- alpha-Al2O3 [#167], Si_Al-Mg_Al, charge +1, spin 1/2, about C1 symmetry, nucleus: Al with 6 O at 1.85 to 1.95 Å, 1.94 Å from the atom with the most spin: r²SCAN on HSE06 geometries (remark: the isotropic part lacks core polarization) isotropic ²⁷Al HFCC -13.9 MHz, axial part b of the aluminum-27 hyperfine interaction (A∥ = A_iso + 2b) 0.67 MHz
- 2H-AlN, S_N-Li_Al, charge 0, spin 1/2, about Cs symmetry, nucleus: Al with 4 N at 1.87 to 1.90 Å, 1.9 Å from the atom with the most spin, mean of 2 alike: PBEsol on HSE06 geometries (remark: the isotropic part lacks core polarization) isotropic ²⁷Al HFCC -19.6 MHz, axial part b of the aluminum-27 hyperfine interaction (A∥ = A_iso + 2b) 0.79 MHz